First-principles data

- Ba2ZrTiO6 (P4/mmm, tetragonal), started as P4/mmm: DFT (PBEsol) a 4.106 angstrom, cell length c 8.141 angstrom, density ρ 6.169 g/cm^3, avg. NN distance rNN 2.175 angstrom, closest interatomic contact involving titanium 1.940 angstrom
- OsTcO6 (P4/mmm): DFT (PBEsol) a 5.278 angstrom, cell length c 3.726 angstrom, density ρ 6.146 g/cm^3, avg. NN distance rNN 1.864 angstrom, minimum distance from Tc to its nearest neighbors 1.863 angstrom, longest Tc bond length in the first coordination shell 1.868 angstrom
- K2BiNbO6 (P4/mmm, tetragonal), at 10 GPa: DFT (PBEsol) a 4.005 angstrom, cell length c 7.994 angstrom, density ρ 6.164 g/cm^3, avg. NN distance rNN 2.138 angstrom, Bi-site bond length averaged over the 6 nearest neighbours 2.026 angstrom
- Nb5MoN6 (Amm2, orthorhombic), +1% uniaxial strain along [010]: DFT (PBE) a 5.551 angstrom, unit cell dimension b 2.998 angstrom, cell length c 15.38 angstrom, density ρ 8.365 g/cm^3, avg. NN distance rNN 2.194 angstrom, minimum distance from Nb to its nearest neighbors 2.187 angstrom
- ordered Zr0.75Ti0.25O2 (P-4m2, tetragonal), at 5 GPa: DFT (PBEsol) a 3.509 angstrom, cell length c 10.18 angstrom, density ρ 5.954 g/cm^3, avg. NN distance rNN 2.023 angstrom, minimum distance from Ti to its nearest neighbors 1.979 angstrom, longest Ti bond length in the first coordination shell 1.979 angstrom
- ordered Al0.5In1.5O3 (R3, rhombohedral), -1.6% biaxial strain in the (0001) plane: DFT (PBE) a 5.298 angstrom, cell length c 14.45 angstrom, density ρ 6.629 g/cm^3, avg. NN distance rNN 2.003 angstrom, minimum distance from Al to its nearest neighbors 1.923 angstrom, longest Al bond length in the first coordination shell 1.995 angstrom
- InGaS3 (R32, rhombohedral): DFT (PBEsol) a 6.364 angstrom, cell length c 17.04 angstrom, density ρ 4.679 g/cm^3, avg. NN distance rNN 2.474 angstrom
- ordered W0.5Mo0.5Te2 (Cm, monoclinic), at 4 GPa: PBE+D3(BJ) a 13.38 angstrom, unit cell dimension b 3.454 angstrom, cell length c 5.983 angstrom, density ρ 9.602 g/cm^3, avg. NN distance rNN 2.698 angstrom, minimum distance from Te to its nearest neighbors 2.695 angstrom